Computed values

Within PBEsol, Cd_Ta in ditantalum silicide (Ta2Si) (space group I4/mcm, no. 140) (substituted fraction x = 1/16) is found to have a DOS within ~0.4 eV of E_F of 0.565 states/eV per atom.
Within r2SCAN, Fe2S3N (space group Pm, no. 6) is found to have a DOS within ~0.4 eV of E_F of 0.193 states/eV per atom, a degree of spin polarisation around E_F of -11.47 %, a G_Hill of 125.7 GPa, a VRH-averaged elastic modulus E of 300.0 GPa, an ω_max(Γ) of the simulation cell of 561.1 cm^-1 and a maximum site-projected spin moment of 1.119 μB.
Within mBEEF, a neutral Rh vacancy in Mg4RhGa (space group I4/mcm) (24-atom cell) is found to have a DOS within ~0.4 eV of E_F of 0.381 states/eV per atom.
A neutral He interstitial in Cu6MoO8 (space group Pm-3) (30-atom cell) was studied in r2SCAN, where its DOS within ~0.4 eV of E_F equals 0.388 states/eV per atom, its degree of spin polarisation around E_F equals 8.86 %, its total spin moment per cell equals 10.37 μB and its maximum site-projected spin moment equals 1.394 μB.
Within OFR2, neutral V_Mo in Mo3Ti3Ge2Si (space group P31m, no. 157) (27 atoms/cell) is found to have a DOS within ~0.4 eV of E_F of 0.715 states/eV per atom.
Hf_Sr in AgAuMgSr (space group R3m, no. 160) (substituted fraction x = 1/13) was studied in HSE06, where its DOS within ~0.4 eV of E_F equals 0.409 states/eV per atom.
Co substituting for Rh in RhPtGe (space group F-43m) (1 in 8) was studied in r2SCAN, where its DOS within ~0.4 eV of E_F equals 0.376 states/eV per atom.
Nb4Ti5 (space group Fmmm, no. 69) was studied in r2SCAN, where its DOS within ~0.4 eV of E_F equals 1.585 states/eV per atom.